Calculated properties

GaSb was studied in PBE0, where its theoretical band gap equals 1.6 eV. In the lab, it shows a band gap of 0.72 eV (cubic, 300 K).
BeSO4 [I-4] was studied in optB86b-vdW, where its theoretical band gap equals 7.0 eV.